Computed values

SiO2 on (110) silicon, Si vacancy (charge -1; spin moment 1 μB; 1.0 Å into the Si from the interface; nearest its centre are O at 1.5 Å, Si at 2.1 Å and Si at 2.2 Å) in a stack | PBEsol on HSE06 geometries (remark: atoms' shifts narrowly missed their lab check; one small model of the interface) | change in initial-state O 1s binding energy caused by the defect at one atom 3.8 Å from its centre -0.05 eV | change in initial-state Si 2p binding energy caused by the defect at one atom 3.9 Å from its centre -0.43 eV | change in initial-state O 1s binding energy caused by the defect at one atom 4.0 Å from its centre -0.28 eV | change in initial-state Si 2p binding energy caused by the defect at one atom 4.0 Å from its centre -0.44 eV